DFT results

| crystal | space group | system | functional | remark | result |
|---|---|---|---|---|---|
| triclinic Au13Pt2 | P-1, #2 | neutral vacancy on the gold sublattice (site 6 of 7), 30-atom supercell | optPBE-vdW | - | DOS within ~0.4 eV of E_F 0.332 states/eV per atom |
| tetragonal Zn7CuBa2 | P-4m2, #115 | substitutional gallium impurity at the zinc site (site 2 of 5), with 14.3% gallium | PBEsol | - | DOS within ~0.4 eV of E_F 0.579 states/eV per atom |
| orthorhombic InAuCu | Imma, #74 | - | OFR2 | - | DOS within ~0.4 eV of E_F 0.320 states/eV per atom |
| tetragonal ordered Hf0.2Zr0.2Ti0.6N | I4mm, #107 | neutral vacancy on the titanium sublattice (site 1 of 3), 50-atom supercell | PBEsol | - | DOS within ~0.4 eV of E_F 0.369 states/eV per atom |
| tetragonal CrWTa4 | P4/mmm, #123 | neutral vacancy on the tantalum sublattice (next to 1 Cr, 9 Ta and 4 W), 24-atom supercell | HSEsol | - | DOS within ~0.4 eV of E_F 0.753 states/eV per atom; spin polarization around the Fermi energy -14.76 %; net spin magnetic moment per cell 3.653 Bohr magnetons; maximum spin magnetic moment on a single atom 2.644 Bohr magnetons |
| tetragonal Sn2CoRhSr | P4/nmm, #129 | - | r2SCAN | - | DOS within ~0.4 eV of E_F 0.709 states/eV per atom |
| tetragonal Cr2WTa | P4/mmm, #123 | neutral nitrogen in an interstitial position, 32-atom supercell | HSE06 | - | DOS within ~0.4 eV of E_F 0.477 states/eV per atom |
| cubic AgAuCa2 | Fm-3m, #225 | substitutional lead impurity at the gold site, 1 in every 8 substituted | HSE06 | - | DOS within ~0.4 eV of E_F 0.500 states/eV per atom |
| La4GeTe3 | Cmmm | Al substituting for Ge, 1 in 4 | HSE06 | - | DOS within ~0.4 eV of E_F 0.366 states/eV per atom |
| triclinic Cu5Si2S7 | P1, #1 | substitutional silver impurity at the copper site (site 3 of 3), 1 in every 10 substituted | PBEsol | - | DOS within ~0.4 eV of E_F 0.412 states/eV per atom |
| paramelaconite (Cu4O3) | - | substitutional nitrogen impurity at the oxygen site (site 1 of 2), with 16.7% nitrogen | HSE06 | - | DOS within ~0.4 eV of E_F 0.131 states/eV per atom; spin polarization around the Fermi energy 96.89 %; net spin magnetic moment per cell 3 Bohr magnetons; maximum spin magnetic moment on a single atom 0.599 Bohr magnetons |
| hexagonal Ga3Ru2La | P6/mmm, #191 | - | r2SCAN+SOC | - | DOS within ~0.4 eV of E_F 0.751 states/eV per atom |
| rhombohedral In3Te4 | R-3m, #166 | substitutional chlorine impurity at the tellurium site (3-fold site), 1 in every 16 substituted | LDA | doubtful | DOS within ~0.4 eV of E_F 0.274 states/eV per atom |
| trigonal AgCo | P-3m1, #164 | substitutional gold impurity at the silver site (site 3 of 3), with 16.7% gold | AM05 | - | DOS within ~0.4 eV of E_F 0.859 states/eV per atom; spin polarization around the Fermi energy -60.12 %; net spin magnetic moment per cell 9.505 Bohr magnetons; maximum spin magnetic moment on a single atom 1.662 Bohr magnetons |
| orthorhombic Zn5Ir6Ge | Cmmm, #65 | neutral germanium on the zinc site (site 3 of 3), 36-atom supercell | r2SCAN+SOC | - | DOS within ~0.4 eV of E_F 0.344 states/eV per atom |
| orthorhombic PtRu2Co4Nb5 | Imm2, #44 | - | HISS | - | DOS within ~0.4 eV of E_F 0.558 states/eV per atom |
| Pt9CuZn2 | P4/mmm | Mg substituting for Zn, 1 in 8 | r2SCAN | - | DOS within ~0.4 eV of E_F 0.731 states/eV per atom |
| cubic AlMn | Pm-3m, #221 | substitutional rhenium impurity at the aluminum site, 1 in every 16 substituted | r2SCAN+rVV10 | - | DOS within ~0.4 eV of E_F 0.490 states/eV per atom; spin polarization around the Fermi energy -37.35 %; maximum spin magnetic moment on a single atom 3.471 Bohr magnetons |
| hexagonal GaRuY | P-6m2, #187 | neutral vacancy on the ruthenium sublattice, 36-atom supercell | SOGGA | - | DOS within ~0.4 eV of E_F 0.753 states/eV per atom |
| tetragonal Cu2Pt9Ta | P4/mmm, #123 | - | PBEsol | - | DOS within ~0.4 eV of E_F 0.865 states/eV per atom |
| Pt2Cu3 | C2/m | neutral C interstitial, 30-atom cell | PBEsol | - | DOS within ~0.4 eV of E_F 0.555 states/eV per atom |
| monoclinic Zn3Au2Cu16Pt3 | C2, #5 | well-separated dopants | rev-vdW-DF2 | - | DOS within ~0.4 eV of E_F 0.343 states/eV per atom |
| B2 AlNi | - | substitutional bismuth impurity at the nickel site, 1 in every 16 substituted | TPSS | - | DOS within ~0.4 eV of E_F 0.376 states/eV per atom |
| tetragonal In5RuLa | P4/mmm, #123 | neutral vacancy on the indium sublattice (12-fold site), 28-atom supercell | r2SCAN+SOC | - | DOS within ~0.4 eV of E_F 0.548 states/eV per atom |